First-principles data

| Formula | Space group | System | Theory | Remark | Result |
|---|---|---|---|---|---|
| bare monoclinic HfO2(001) | - | Cl atom (bonded to Ti, and to 2 Hf of the surface) of intact adsorbed TiCl4, coverage 0.95 per nm² | HSE06 ΔSCF on r²SCAN+rVV10 geometries | not checked against measurements; the surface is metastable, as it has a lower form; at best metastable, as a reacted form is lower | Cl 2p3/2 BE shift (reference: Cl attached to Ti in TiCl₄ vapor) -1.09 eV |
| α-quartz SiO₂(10-10) surface with 7.6 vicinal Si-OH groups per nm² | - | etch step (*O)SiF3 + HCl(g) → *OH + SiClF3(g) (HCl breaking the last Si-O back bond; once the site has reacted with 2 HF), 1.31 nm² supercell | r²SCAN+rVV10 | - | zero-point energy correction to the barrier relative to the adsorbed reactant 0.05 eV; ΔE_ZPE of the transition state vs. separated reactants 0.12 eV; ZPE(adsorbed reactant state) − ZPE(separated reactants) 0.06 eV; ZPE contribution to the overall reaction energy (reactants and products both separated) 0.11 eV |
| aluminum nitride (AlN) | - | Ti–Ca complex (TiAl–CaAl), lowest-energy configuration for each charge state | DD-r²SCAN | not checked against measurements | lowest eigenvalue of the elastic dipole tensor in charge state -1, with the Fermi level at the VBM (positive for lattice expansion) 11.6 eV; elastic dipole tensor, middle principal component, q = -1, E_F at VBM, positive if the defect expands the lattice 31.7 eV; largest principal value of the elastic dipole tensor in charge state -1 with the Fermi level at the VBM (positive for lattice expansion) 31.9 eV |
| InGaZnO4 | P2/m | F on O's site next to interstitial F, with its cations ordered, on the O site with 2 Ga + 2 Zn neighbours at a mean 1.99 Å, net spin 1 μB at charge +1 and 0 μB at charge 0 | HISS | such values missed their lab check | photoluminescence linewidth at 0 K for recombination of a conduction-band electron with the defect in charge state +1 0.58 eV |
| In-Ga-Zn oxide (amorphous, 2:3:1 metal atomic ratio) | - | O atom (of a hydroxyl; neighbours Ga at 2.02 Å (which has 5 O), Ga at 2.04 Å (6 O), Ga at 2.23 Å (5 O); H at 0.969 Å; 0.97 Å from the defect) at interstitial H (charge -1; as a hydroxyl; nearest metals Ga at 2.4 Å, Ga at 2.5 Å, In at 2.6 Å, Ga at 2.7 Å and In at 2.9 Å) | r2SCAN | not checked against measurements; a learned potential made the glass; it may ionize in a larger cell; metals trap two of the electrons, and in HSE06 such forms are almost never as stable as charge +1; without the cell's charged background, about 0.2 eV higher per unit of positive charge; with the core hole its sign may differ | ΔE_B(O 1s, initial state) with respect to the pristine-film O average 0.75 eV; defect-induced initial-state shift in the O 1s binding energy of the same atom 1.66 eV |
| Si substituting for Co at the coincidence interface of B20 CoSi(001) with Ti(0001) | - | one antisite atom per 1.15 nm², matched at 6:15 surface cells, rotated by 0°, Ti strained by 3.4% and -0.5% | r2SCAN | not checked against measurements; an idealized interface, with no sites tried inside the Ti; the partner has distorted; r2SCAN probably overstates its magnetism; a lower, rearranged form isn't counted; may not be fully relaxed; the host has moments that may be an artifact; the interface was relaxed in a higher electronic state | lowest segregation energy, referenced to a substitutional site in bulk CoSi (negative values favour segregation) -1.83 eV |
| zinc blende Si₀.₅Ge₀.₅ | F-43m | vacancy–Sb complex (VSi–SbSi), chemically ordered alloy, total spin moment of 1 μ_B in the 0 charge state and 2 μ_B in the -1 charge state | HISS | the same atoms are lower as another defect; the spin is unsure; such values missed their lab check | photoluminescence linewidth at 0 K for recombination of a conduction-band electron with the defect in charge state 0 0.09 eV |
| alpha-Al2O3 | R-3c | Cl on O's site next to Zr on Al's site, charge +1, spin 1/2, about C1 symmetry, nucleus: Al with 6 O at 1.80 to 1.99 Å, 3.18 Å from the atom with the most spin | DD-PBE0 on HSE06 geometries | the isotropic part lacks core polarization | isotropic ²⁷Al HFCC 14.5 MHz; ²⁷Al anisotropic hyperfine constant b (A∥ = a + 2b) 0.80 MHz |
| amorphous In-Ga-Zn oxide (In:Ga:Zn = 1:4:1) | - | Zn atom (bonded to 4 O at 1.87 to 2.12 Å), defect-free, quenched sample 4 | HSE06 on r²SCAN geometries | such values missed their lab check; a learned potential made the glass | ⁶⁷Zn NQCC (C_Q) 29.4 MHz |
| Ir | Fm-3m | decohesion at a (111) layer of cadmium atoms substituting for iridium, Cd coverage 3.91 atoms nm⁻² or 1 per 4 primitive 1×1 cells, no net cell charge, cleavage through a 2.22 Å interlayer gap | r²SCAN+rVV10 on r²SCAN geometries | not checked against measurements | relaxed work of separation W_sep (both surfaces combined) 4.95 J m⁻² |
| bare rutile SnO2(110) | - | ordered monolayer of the thiol C11H24OS (R-SH → RS* + H*, R = 11-hydroxyundecyl, H* on a surface anion), 4.66 molecules per nm², 2 per cell | r²SCAN+rVV10 on rev-vdW-DF2 geometries | this kind of calculation missed its lab check; sensitive to the slab's thickness; such changes were mostly too negative; may be far off, as the layer closes the slab's gap | coating-induced work function change Δφ from the vacuum level shift under flat-band conditions -1.52 eV |
| C_O near the a-HfO₂/a-In₂O₃ interface | - | 6.4 Å into the a-In₂O₃ from interface 1 | r2SCAN | one site in one model; shallow levels aren't counted; includes a wider rearrangement of the stack; a lower state of another sort isn't counted | Fermi-level-independent charge state in the band gap of amorphous In₂O₃ 6 e |
| Hf | P6₃/mmc | diffusion of interstitial Ni | optB86b-vdW on r²SCAN geometries | the same calculation in r2SCAN missed its lab check; a lower path may be missing | highest saddle-point energy relative to the substitutional solute 1.12 eV |
| a bilayer of SnSSe (Se-Sn-S from the bottom) on GaSe with its upper layer shifted 5/6 of the cell's long diagonal from AbbA AbC stacking | - | sites lettered from the bottom, anions in capitals, strained to a common lattice, AbbA BcA is at 1/3 | r²SCAN+rVV10 | not checked against measurements | relative energy (AbbA BcA stacking taken as zero) 44.28 meV per unit cell; vdW gap d_vdW (atomic plane to atomic plane) 3.634 Å; change in electrostatic potential from the bottom vacuum to the top vacuum -334.6 mV |
| 4-atom Ti nanocluster on a bare rutile TiO₂(110) support | - | lowest total energy among the structures sampled, no cluster-surface reaction | HSE06+D3(BJ)//r²SCAN+rVV10 | the same calculation in r2SCAN+rVV10 missed its lab check; the intact adatom is only metastable; a larger cell may hold a lower, longer shape; rests on an intact structure that is metastable against reacting with the surface; the program warned about an electronic state; its magnetic state differs between methods; depends on the slab's thickness | −E_form per atom of the adsorbed cluster, relative to isolated adatoms (positive = stable) -0.10 eV |
| intermediate in the formation of Mo(CH₂CHCH₂)₃I and CH₃CHCH₂ from Mo(CH₂CHCH₂)₄ and HI by vapor-phase protonolysis | - | multiplicity = 1, with the newly formed H-C bond, the pre-existing Mo-C bond and no other reacting bond | ωB97X-D3(BJ) | - | distance between the Mo and C atoms whose bond is broken in the reaction 2.32 Å; Mayer bond order for the molybdenum–carbon bond that undergoes cleavage in the reaction 1.29; distance between the H and I atoms whose bond is broken in the reaction 2.84 Å; Mayer bond order for the hydrogen–iodine bond that undergoes cleavage in the reaction 0.13; separation of the molybdenum and iodine atoms between which the reaction forms a bond 4.66 Å; Mayer bond order of the Mo–I bond formed in the reaction 0.04 |